At the DFT (r2SCAN) level, SnCrSrAs$_{2}$ [I4mm] shows a largest atomic moment of 3.30 μB, a magnetisation of 0.00 T, a size of the spin polarisation at Fermi level of 0.00 % and a lead of parallel spins over the best other order of -68 meV per magnetic atom. According to DFT (r2SCAN), ZrGaAuO$_{4}$ [C2/c] has a density of 7.77 g/cm³ and a cohesive energy of 5.61 eV/atom.